Q: What does r²SCAN give for Na5CaO2 in R-3m?
A: The density is 1.59 g/cm³, the energy above competing phases is 108 meV/atom, the cohesive energy is 2.85 eV/atom and the states at Fermi level is 0.25 per eV per atom.

Q: What does r²SCAN+rVV10 with independent particles and HSE06's gap, where absorption reaches 1 per μm give for LiYSe2 in P3m1 (remark: by direct transitions alone, 2.11 eV above the indirect gap)?
A: The photon energy at which absorption reaches 1 per μm is 3.19 eV.

Task: estimate the r²SCAN result for Ni11P4 in P1.
Answer: lowest plasma frequency of any direction 1.85 eV, highest plasma frequency of any direction 3.21 eV, resistivity times mean free path 18.9 10⁻¹⁶ Ω m², resistivity times mean free path, along the best axis 11.7 10⁻¹⁶ Ω m², resistivity times mean free path, along the worst axis 30.8 10⁻¹⁶ Ω m² and root-mean-square Fermi velocity 2.20 10⁵ m/s

Task: estimate the r²SCAN+rVV10 result for RbBaScH6 in P-6.
Answer: change of the mean refractive index with pressure 8.09 10⁻³ per GPa, largest stress-optic coefficient 15.5 per TPa, largest acousto-optic figure of merit for longitudinal sound 3.82 10⁻¹⁵ s³/kg and largest Brillouin figure n⁷p²/ρv 153 10⁻⁹ m² s/kg

Task: estimate the r²SCAN, of the electrons alone, at long wavelengths result for Li2MgF4 in C2/m.
Answer: refractive index 1.350 and birefringence 0.012

Task: estimate the G₀W₀@r²SCAN (with r²SCAN's spin-orbit coupling added) result for KAuS5 in Ibam.
Answer: theoretical least direct gap by G0W0 with spin-orbit coupling 3.08 eV and theoretical excess of the least direct gap over the band gap by G0W0 with spin-orbit coupling 0.04 eV

Q: What does r²SCAN+rVV10 give for SiSe2 in I-42d?
A: The magnetic moment is 0.00 μB per atom.

Task: estimate the r²SCAN result for PbOs2O4N2 in C2/m.
Answer: density 9.13 g/cm³, cohesive energy 5.01 eV/atom and states at Fermi level 0.19 per eV per atom

Task: estimate the PBEsol, for the best-conducting or the mean polarisation result for PtCu2Bi in F-43m (wavelength: 633, thickness: 10).
Answer: energy of the lowest plasmon for the best-conducting or the mean polarisation 12.01 eV

Q: What does r²SCAN give for AgBi2 in R3m?
A: The magnetic moment is 0.00 μB per atom.

Task: estimate the r²SCAN result for PbSeF6 in R-3.
Answer: density 6.21 g/cm³, energy above competing phases 107 meV/atom and cohesive energy 3.32 eV/atom

Task: estimate the r²SCAN result for Ca2Mg3Cd in P63/mmc.
Answer: magnetic moment 0.00 μB per atom

Q: What does r²SCAN+rVV10, from the optical spectrum give for LuRh2In in Fm-3m?
A: The plasma energy of the free electrons is 3.28 eV.

Q: What does r²SCAN give for LuAgSeS in I41md?
A: The density is 7.33 g/cm³, the energy above competing phases is 55 meV/atom and the cohesive energy is 4.57 eV/atom.

Q: What does r²SCAN give for CaCu4Be in P-6m2?
A: The root-mean-square Fermi velocity is 7.86 10⁵ m/s.

Q: What does r²SCAN+rVV10 give for Al4SiS4 in I-4?
A: The formation energy is -0.92 eV per atom.

Q: What does r²SCAN give for InCrGeS4 in P2/m?
A: The density-of-states mass of the electrons is 2.23 mₑ, the electron mass in the lightest direction is 0.67 mₑ, the electron mass in the heaviest direction is 31.06 mₑ, the electrons' distance to the next band at their edge is 0.50 eV, the density-of-states mass of the holes is 0.94 mₑ and the hole mass in the lightest direction is 0.21 mₑ.

Task: estimate the PBEsol, Reuss's bound at 300 K result for MgTi2CN2 in P-3m1.
Answer: Reuss bulk modulus at 300 K by PBEsol 217.3 GPa

Q: What does r²SCAN+rVV10 give for InCl3 in P6_3/mcm?
A: The volume is 27.4 Å³ per atom.

Q: What does r²SCAN give for Zr5CSb3 in P63/mcm?
A: The density is 7.70 g/cm³, the energy above competing phases is -11 meV/atom, the cohesive energy is 5.74 eV/atom and the states at Fermi level is 0.69 per eV per atom.

Task: estimate the isotropic Eliashberg theory in r²SCAN result for MgIrSb in F-43m.
Answer: superconducting temperature by isotropic Eliashberg theory 1.6 K

Q: What does r²SCAN+D4 give for H4BIO4 in P2_1?
A: The field gradient Vzz at I is 198.91 10²¹ V/m², the asymmetry η of the gradient at I is 0.01 and the frequency of ¹²⁷I's highest NQR line is 992.7 MHz.

Q: What does vdW-DF3-opt2 give for Li4AgH3 in R-3m?
A: The formation energy is -0.39 eV per atom.

Task: estimate the a learned potential, harmonic, on a structure that the potential relaxed and DFT didn't result for Li2MgAu3 in P-3m1 (element: Au).
Answer: lowest optical phonon at Γ (negative if imaginary) by a learned potential 56 cm⁻¹, highest phonon at Γ without the LO shift by a learned potential 382 cm⁻¹, lowest phonon among the waves that double the cell (negative if imaginary) by a learned potential 31 cm⁻¹, most imaginary phonon (negative, or 0 if there is none) by a learned potential 0 cm⁻¹, top of the phonon spectrum by a learned potential 388 cm⁻¹ and mean phonon frequency by a learned potential 194 cm⁻¹